Computed values

When Ag5F4Cl (space group I4/m) is calculated with PBEsol, the reflectance at 589 nm is 23.67 %, the refractive index at 589 nm is 2.229, the extinction coefficient at 589 nm is 1.120, the refractive index at 193 nm is 1.622 and the extinction coefficient at 193 nm is 0.788.

We ran HSE06 on TiRh4Zn2Ge (space group P4/mmm) (P4/mmm order with 100% unlike pairs) and found that its computed band gap is 0.0 eV.

We ran r2SCAN on tetragonal BiCu2SbSr2 (space group P-4m2) and found that its density is 6.597 g/cm³, its mean distance to the nearest neighbour is 2.944 Å, its lattice constant a is 4.830 Å, its lattice constant c is 13.66 Å and its mean distance from the Sr site to its 4 nearest neighbours is 2.958 Å.

When orthorhombic Co5MnTl6 (space group Cmmm) is calculated with HSE06 (remark: doubtful), the volume is 20 Å³/atom.

When IrSn8 (space group P-62m) is calculated with r2SCAN+rVV10, the formation energy is 0.0 eV/atom.

We ran PBEsol on monoclinic HgLi2SSe3Si (space group Cm) and found that its elastic Debye temperature is 209.3 K.

When tetragonal CaSrTe4 (space group P4/nbm) is calculated with LDA, the computed band gap is 0.0 eV.

When CdHg2Zn2Se5 (space group R3m) (R3m order with 25% unlike pairs) is calculated with r2SCAN, the lattice constant a is 4.209 Å, the lattice constant c is 52.08 Å, the density is 6.480 g/cm³ and the mean distance to the nearest neighbour is 2.540 Å.

We ran LDA on manganese aluminum boride MAB phase (space group Cmmm) (+2.4% (100) biaxial strain, out-of-plane dimension fixed) and found that its magnetic moment is 0.2 μB/atom.

When Li2CrBr4 (space group C2/m) (-0.8% biaxial strain in the (010) plane) is calculated with PBEsol (remark: doubtful: the gap is so narrow that the bands may be inverted), the electron effective mass is 1.02 m_e.

When hexagonal AuB4Mg (space group P6/mmm) is calculated with PBEsol, the formation energy is 0.3 eV/atom.

When tetragonal Ba4CdMg3 (space group P4/mmm) is calculated with r2SCAN+SOC, the volume is 41 Å³/atom.

When orthorhombic Co2Ni3Pd3 (space group Pmmm) is calculated with r2SCAN, the density of states within about 0.2 eV of the Fermi level is 1.141 states/eV per atom, the spin polarisation near the Fermi level is -76.70 %, the shear modulus (Hill average) is 74.11 GPa, the Young's modulus (Hill average) is 197.0 GPa, the largest spin moment on one atom is 2.188 μB and the Poisson's ratio (Hill average) is 0.329.

When tetragonal AlAu3Ge4Sr2 (space group P-4m2) (ε_[001] = -0.8%, uniaxial) is calculated with PBEsol, the density of states within about 0.2 eV of the Fermi level is 0.302 states/eV per atom, the energy relative to the unstrained cell is 0.263 meV/atom and the uniaxial stress, positive in tension is -0.520 GPa.

When tetragonal BaCaPt (space group P4/nmm) is calculated with PBEsol (remark: doubtful), the density of states within about 0.2 eV of the Fermi level is 0.536 states/eV per atom.

We ran SevenNet-l3i5 (machine-learned potential) on rhombohedral F6IrSn (space group R-3) and found that its volume is 17 Å³/atom.

We ran rVV10 on V5Pb (space group Cmmm) and found that its computed band gap is 0.0 eV.

We ran PET-MAD-S 1.6 (machine-learned potential) on trigonal Bi2Pb7 (space group P-31m) and found that its volume is 32 Å³/atom.

We ran HSEsol on Ti7P3 (space group P63mc) and found that its computed band gap is 0.0 eV.

We ran r2SCAN+D3(BJ) on monoclinic BBrClI (space group P21/m) (ε_biax = -0.5% in the (010) plane) and found that its computed smallest direct gap is 3.821 eV.

We ran SevenNet-l3i5 (machine-learned potential) on tetragonal AgGeLiN2 (space group P-4m2) and found that its lowest optical phonon at the zone centre (negative if imaginary) is -42.63 cm⁻¹.

When monoclinic BaO8PbSc4 (space group Pm) is calculated with PBEsol, the electron effective mass is 1.77 m_e.

We ran PBEsol on orthorhombic Mg3MnO4 (space group Cmmm) and found that its magnetic moment is 0.0 μB/atom.

We ran PBEsol+SOC on hexagonal CaHMnP (space group P63mc) (in the CaZnPH lattice) and found that its density of states within about 0.2 eV of the Fermi level is 0.568 states/eV per atom, its largest spin moment on one atom is 3.529 μB and its largest orbital moment on one atom, in size is 0.024 μB.

We ran HSEsol on rhombohedral Co6W7 (space group R-3m) and found that its computed band gap is 0.0 eV.

When rhombohedral CoPdS3 (space group R3c) is calculated with r2SCAN, the density is 5.487 g/cm³, the mean distance to the nearest neighbour is 2.285 Å, the lattice constant a is 5.921 Å, the lattice constant c is 15.64 Å and the mean distance from the S site to its 4 nearest neighbours is 2.349 Å.

When orthorhombic AgNb3V5 (space group Imm2) is calculated with PET-OMat-S (machine-learned potential), the shear modulus (Hill average) is 33.73 GPa, the Young's modulus (Hill average) is 94.62 GPa, the Poisson's ratio (Hill average) is 0.403, the longitudinal speed of sound in a polycrystal is 5.237 km/s, the transverse speed of sound in a polycrystal is 2.114 km/s and the elastic Debye temperature is 284.8 K.

We ran LDA on cubic OTi3Zr (space group Pm-3m) and found that its bulk modulus is 162 GPa.

When rhombohedral Ba2In2MnO6 (space group R-3m) is calculated with LDA, the largest spin moment on one atom is 2.718 μB.

When rhombohedral Hg4Mg3Se2Te5 (space group R3m) is calculated with PBEsol+D3 (remark: doubtful: the gap is so narrow that the bands may be crossed or inverted), the computed band gap is 0.0 eV.

When tetragonal Cr2Ga2Lu (space group I4/mmm) is calculated with PBEsol, the density of states within about 0.2 eV of the Fermi level is 0.581 states/eV per atom and the largest spin moment on one atom is 2.133 μB.

When trigonal Ba2CdO2S2Zn (space group P3m1) is calculated with LDA+U, the electron effective mass is 0.26 m_e.